{"compound": "LiHfZrIr2CuSn2", "space_group": "R3m", "method": "r2SCAN+rVV10", "B0 [GPa]": 168}
{"compound": "Ta2VRe2", "space_group": "I4/mmm", "method": "r2SCAN", "E_form [eV/atom]": -0.39}
{"compound": "Ra8Hg4Sn3Bi", "space_group": "Pmm2", "method": "r2SCAN", "V/N [Å^3/atom]": 42.9}
{"compound": "(210) half-Heusler TiFeSb surface", "method": "r2SCAN", "surface energy per unit area [J/m^2]": 1.64}